Computed values

According to r2SCAN+rVV10, the reaction Ge-S + H2S → Ge-SH + H-S of one molecule with one Ge-S bond in a-GeS2 (TS for attack on Ge with 3 S ligands, at one bond of length 2.14 Å selected for a low transition state, leaving S attached to 2 Ge at 100° relative to the bond) (remark: a learned potential made the glass; the attacked bond doesn't fully break) has an imaginary wavenumber with the rest of the glass held still of 962 cm-1, a distance from the attacked Ge to the leaving S of 2.31 Å, a distance from the attacked Ge to the molecule's S of 2.31 Å, a distance from the molecule's S to the transferred H of 1.69 Å and a distance from the leaving S to the transferred H of 1.66 Å.
At the r2SCAN+rVV10 level, the reaction Ge-Ge + H2S → Ge-SH + H-Ge of one molecule with one Ge-Ge bond in a-GeSe (at one 2.6 Å bond picked for a low transition state, with the attacked Ge bonded to 2 Se and 1 Ge, and the leaving Ge to 2 Se and 2 Ge at angles of 103°, 110° and 127° to the bond, at the transition state) (remark: a learned potential made the glass; other bonds change too) shows an imaginary wavenumber with the rest of the glass held still of 565 cm-1, a distance from the attacked Ge to the leaving Ge of 2.99 Å, a distance from the attacked Ge to the molecule's S of 2.45 Å, a distance from the molecule's S to the transferred H of 1.77 Å and a distance from the leaving Ge to the transferred H of 1.73 Å.
At the r2SCAN+rVV10 level, the reaction Si-Si + CH3OH → Si-OCH3 + H-Si of one molecule with one Si-Si bond in a-Si:H with 10 at.% H (H12Si108 model) (at one 2.43 Å bond picked for a low product, with the attacked Si bonded to 4 Si, and the leaving Si to 4 Si at angles of 62°, 91° and 119° to the bond, at the transition state) (remark: a learned potential made the glass; other bonds change too; a higher saddle may lie on the way) shows an imaginary wavenumber with the rest of the glass held still of 867 cm-1, a distance from the attacked Si to the leaving Si of 2.47 Å, a distance from the attacked Si to the molecule's O of 2.72 Å, a distance from the molecule's O to the transferred H of 1.24 Å and a distance from the leaving Si to the transferred H of 1.96 Å.
According to r2SCAN+rVV10, the reaction Zn-O + NH3 → Zn-NH2 + H-O of one molecule with one Zn-O bond in a-InGaZnO4 (at one 1.97 Å bond picked as typical, with the attacked Zn bonded to 5 O, and the leaving O to 1 Ga, 1 Zn and 1 In at angles of 99° and 126° to the bond, at the transition state) (remark: a learned potential made the glass; other bonds change too; the attacked bond doesn't fully break) has an imaginary wavenumber with the rest of the glass held still of 353 cm-1, a distance from the attacked Zn to the leaving O of 2.03 Å, a distance from the attacked Zn to the molecule's N of 2.56 Å, a distance from the molecule's N to the transferred H of 1.53 Å and a distance from the leaving O to the transferred H of 1.09 Å.
At the r2SCAN+rVV10 level, the reaction Zn-O + NH3 → Zn-NH2 + H-O of one molecule with one Zn-O bond in a-ZnSnO3 (at one 2.1 Å bond picked as typical, with the attacked Zn bonded to 6 O, and the leaving O to 3 Zn and 1 Sn at angles of 89°, 107° and 148° to the bond, at the transition state) (remark: a learned potential made the glass; other bonds change too) shows an imaginary wavenumber with the rest of the glass held still of 273 cm-1, a distance from the attacked Zn to the leaving O of 2.81 Å, a distance from the attacked Zn to the molecule's N of 2.41 Å, a distance from the molecule's N to the transferred H of 1.28 Å and a distance from the leaving O to the transferred H of 1.17 Å.
At the r2SCAN+rVV10 level, the reaction P=O + H2 → P(H)-OH of one molecule with one P=O bond in Si28B6P4O75 model of BPSG with three B and two P for every 14 Si (at one 1.46 Å bond picked for a low transition state, with the attacked P bonded to O at 1.46, O at 1.56, O at 1.57 and O at 1.58 Å, and the double bond's O to 1 P, at the transition state) (remark: the glass is a bond-switching model; other bonds change too; the highest of 2 saddles) shows an imaginary wavenumber with the rest of the glass held still of 401 cm-1, a distance from the attacked P to the double bond's O of 1.52 Å, a distance from the attacked P to the molecule's attacking H of 2.66 Å, a distance from the molecule's attacking H to the transferred H of 1.04 Å and a distance from the double bond's O to the transferred H of 1.18 Å.
At the r2SCAN+rVV10 level, the reaction Al-O + NH3 → Al-NH2 + H-O of one molecule with one Al-O bond in a-Al3O3N (at one 1.78 Å bond picked for a low transition state and for a low product, with the attacked Al bonded to 4 O and 1 N, and the leaving O to 3 Al at angles of 131° and 134° to the bond, at the transition state) (remark: a learned potential made the glass; other bonds change too; the attacked bond doesn't fully break) shows an imaginary wavenumber with the rest of the glass held still of 255 cm-1, a distance from the attacked Al to the leaving O of 1.85 Å, a distance from the attacked Al to the molecule's N of 2.47 Å, a distance from the molecule's N to the transferred H of 1.40 Å and a distance from the leaving O to the transferred H of 1.09 Å.